formula; symmetry; case; theory; remark; a_iso(¹¹B) [MHz]; b(¹¹B) (A∥ = a + 2b) [MHz]
h-BN; P6₃/mmc, no. 194; Al–Be defect pair (AlB–BeB), at the measured lattice, charge +1, spin 1, about C1 symmetry, nucleus: B with 3 N at 1.42 to 1.44 Å, 1.42 Å from the atom with the most spin; HSE; in a test radical the isotropic part was over 25% off the all-electron value; -11.7; 1.95